Simulation summary

| Formula | Symmetry | System | Theory | Isotropic hyperfine parameter A<sub>iso</sub> of ¹⁴N [MHz] | Nitrogen-14 anisotropic hyperfine parameter (A∥ − a)/2 [MHz] | C<sub>Q</sub>(¹⁴N) [MHz] | Voronoi spin population of the atom [electrons] |
|---|---|---|---|---|---|---|---|
| wurtzite AlN | P63mc | Ca on Al's site next to Zr on Al's site, charge -1, spin 1/2, about Cs symmetry, nucleus: N with 3 Al at 1.88 Å and 1 Zr at 2.15 Å, 2.15 Å from the atom with the most spin | PBEsol on HSE06 geometries | -0.74 | 1.66 | -0.70 | 0.048 |